First-principles data

According to r2SCAN ΔSCF on r2SCAN+rVV10 geometries, an N atom (bonded to 2 C and Si, and to Hf of the surface; one of 2 alike) of intact adsorbed SiH(NMe2)3 on pristine monoclinic HfO2(-111) (0.76 nm⁻² coverage) (remark: not checked against measurements) has a shift in nitrogen 1s binding energy from that of nitrogen bonded to 2 C and Si in tris(dimethylamino)silane vapour of 0.18 eV, a N 1s BE shift (initial-state only, vs. N bound to 2 C and Si in (Me2N)3SiH gas) of 1.62 eV and a final-state effect in the N 1s core-level binding energy shift with respect to N coordinated to 2 C and Si in gas-phase 3DMAS of -1.44 eV.
According to r2SCAN ΔSCF on r2SCAN+rVV10 geometries, an N atom (in C10H24N3W; bonded to C and W; accepting an H bond from O; one of 2 alike) of the adsorbed product of the step O-H* + W(NtBu)2(NMe2)2 → O-W(NtBu)2(NMe2)* + HNMe2 on hydroxylated α-Al2O3(0001), with 15.3 bridging OH per nm² (coverage 0.73 per nm²) (remark: not checked against measurements; the product may have lower forms) has a core-level N 1s binding-energy shift (relative to N bonded to C and W in gaseous W(NtBu)2(NMe2)2) of -1.60 eV, an initial-state part of the N 1s shift (relative to N bonded to C and W in gaseous W(NtBu)2(NMe2)2) of -0.88 eV and a final-state (screening) part of the N 1s shift (relative to N bonded to C and W in gaseous W(NtBu)2(NMe2)2) of -0.72 eV.
At the HSE06 ΔSCF on r2SCAN+rVV10 geometries level, an N atom (bonded to 2 C and Hf) of intact adsorbed Hf(NEtMe)4 on bare AlN (10-10) substrate (0.59 nm⁻² coverage) (remark: not checked against measurements; partly dissociated, with a bond stretched by over 18%; at best metastable, as a reacted form is lower) shows a ΔBE(N 1s) relative to N bonded to 2 C and 1 Hf in Hf(NEtMe)4(g) of 0.17 eV.
According to r2SCAN ΔSCF on r2SCAN+rVV10 geometries, an N atom (in C7H12HfN; bonded to 2 C and Hf; accepting an H bond from O) of the adsorbed product of the step O-Hf(C5H5)(NMe2)2* + H2 → O-HfH(C5H5)(NMe2)* + HNMe2 (earlier: HfCp(NMe2)3 binds at O-H and loses NMe2 as HNMe2) on (101) surface of α-cristobalite SiO2 with a single-silanol density of 4.9 nm⁻² (0.61 nm⁻² coverage) (remark: not checked against measurements; the product may have lower forms) has a N 1s core-level shift (CLS) vs. N bonded to 2 C and Hf in gas-phase CpHf(NMe2)3, averaged over 3 such atoms of 0.86 eV, an initial-state component of the N 1s core-level shift (CLS) with respect to N bonded to 2 C and Hf in the free HfCp(NMe2)3 molecule, averaged over the 3 such atoms of 1.35 eV and a ΔBE_FS(N 1s) vs. N bonded to 2 C and Hf in gas-phase CpHf(NMe2)3, averaged over 3 such atoms of -0.49 eV.